When silver tantalum oxide (AgTaO3) (R-3c) is calculated with DFT (r2SCAN), the lattice constant a is 5.525 Å and the lattice constant c is 13.79 Å. When a neutral In vacancy in Sc3In (Pm-3m) (32-atom cell) is calculated with DFT-PBEsol, the density of states within about 0.4 eV of the Fermi level is 1.573 states/eV per atom. When lanthanum molybdenum selenide (LaMo6Se8) (R-3) is calculated with DFT (LDA), the density of states within about 0.4 eV of the Fermi level is 0.343 states/eV per atom. We ran hybrid DFT (HSE06) on the (110) surface plane of Ta5WMo4 intermetallic (P4/mmm) (4.5 Å thick layer) and found that its calculated band gap is 0.00 eV. We ran DFT-PBEsol on a Fe_Co center (next to 9 Co and 3 Ni) in Co3Ni intermetallic (P-6m2) (dopant: Fe, 16.7%) and found that its density of states within about 0.4 eV of the Fermi level is 1.048 states/eV per atom, its spin polarisation near the Fermi level is -47.74 %, its net spin moment of the cell is 11.62 μB and its largest spin moment on one atom is 2.229 μB. We ran r2SCAN+D3(BJ)-ATM on a Mo_Ag center in silver aluminum oxide (AgAlO2) (P63/mmc) (1 of 8 replaced) and found that its net spin moment of the cell is 5 μB. When Sr4Ag4TeS3Br4 (I4mm) is calculated with hybrid DFT (HSE06), the calculated band gap is 1.69 eV. We ran DFT-PBEsol on a Cr_Ir center in calcium iridium oxide (Ca4IrO6) (R-3c) (1 of 4 replaced) and found that its calculated widest gap near the Fermi level is 1.262 eV and its calculated gap between filled and empty levels is 0.000 eV.